Computed values

Within PBEsol+U, hexagonal ZnBaOSe (space group P63mc, hexagonal) is found to have a mean clamped-ion dielectric constant of 5.432, a static refractive index n(0) averaged over directions of 2.331 and an extraordinary minus ordinary refractive index of -0.286.